DFT results

C14 YOs<sub>2</sub> (P6<sub>3</sub>/mmc, No. 194), monocrystalline with (11-20) top facet, current flow along [0001], zero surface specularity / PBEsol + a Boltzmann size-effect model (remark: not checked against measurements; its bulk resistivity comes from a calculation that missed its lab check; the phonons aren't converged; the lattice has imaginary phonons at 295 K in one or more functionals; the mean free path is too short for Boltzmann transport to be reliable) / thin-film resistivity at 295 K and 5 nm thickness: 51.8 μΩ-cm / thin-film resistivity at 295 K and 10 nm thickness: 49.7 μΩ-cm / thin-film resistivity at 295 K and 20 nm thickness: 48.7 μΩ-cm